Calculated properties

BaBi2MgOSr2 (I4mm)
functional: GGA-PBEsol
density of states within about 0.2 eV of the Fermi energy: 0.061 states/eV per atom

Al3Fe2Mn (Cmmm), at p = 6 GPa
functional: WC
density of states within about 0.2 eV of the Fermi energy: 0.926 states/eV per atom
spin polarisation of the electronic states near the Fermi level: -68.38 %
maximum site-projected spin moment: 2.031 μ_B

S4Te2Zr3 (P3m1), at p = 1.5 GPa
functional: r²SCAN+D3(BJ)
density of states within about 0.2 eV of the Fermi energy: 0.217 states/eV per atom

bismuth nickelate (BiNiO3) (Pm-3m)
functional: SCAN
density of states within about 0.2 eV of the Fermi energy: 0.237 states/eV per atom

Pt4SiGe3 (Pm), +2% biaxial strain in the (100) plane
functional: r²SCAN
density of states within about 0.2 eV of the Fermi energy: 0.271 states/eV per atom
energy difference ΔE with respect to the unstrained lattice: 8.463 meV atom⁻¹
average in-plane normal stress (+ tensile, − compressive): 4.038 GPa

Al3AuGe2In3 (P-62m), -2.4% isotropic strain within the (10-10) plane
functional: HSE
density of states within about 0.2 eV of the Fermi energy: 0.298 states/eV per atom
average in-plane normal stress (+ tensile, − compressive): -2.005 GPa

CoNi3Se4 (P-43m), -1.5% biaxial strain in the (110) plane
functional: r²SCAN
density of states within about 0.2 eV of the Fermi energy: 0.617 states/eV per atom
spin polarisation of the electronic states near the Fermi level: 48.32 %
maximum site-projected spin moment: 1.650 μ_B
μ_orb of the most magnetic element: 0.064 μ_B
energy difference ΔE with respect to the unstrained lattice: 2.329 meV atom⁻¹
average in-plane normal stress (+ tensile, − compressive): -1.347 GPa

S3SeSnTa (Pm)
functional: LDA
density of states within about 0.2 eV of the Fermi energy: 0.399 states/eV per atom